Calculations on the Na_i–Au_Si center in Si (charge -1, spin 1/2, about C1 symmetry, nucleus: Si with 4 Si at 2.35 to 2.36 Å, 3.83 Å from the atom with the most spin) with HSE (remark: the isotropic part lacks core polarization) yield a ²⁹Si isotropic hf coupling (A_xx + A_yy + A_zz)/3 of -22.0 MHz and an axial spin-dipolar term b of the ²⁹Si A-tensor (A∥ = a_iso + 2b) of -3.55 MHz.